Computed values

[r²SCAN] largely disordered BaNi on amorphous Al2O3 with 7 O/nm² between them (remark: a learned potential made the glass): work function of the parted electrode = 2.470 eV
[r²SCAN] largely disordered CdSc–a-ZrO2 interface, with 2 interfacial O atoms per nm² (remark: a learned potential made the glass): work function of the parted electrode = 3.296 eV, unrelaxed work of separation = 4.658 J/m²